Calculated properties

r2SCAN meta-GGA predicts that Mg2Au9Zn (space group P4/mmm) has a density of states at the Fermi energy of 0.30 per eV per atom. r2SCAN meta-GGA gives Cu7Cd4As (space group Pnnm, orthorhombic) a density of states at the Fermi energy of 0.28 per eV per atom.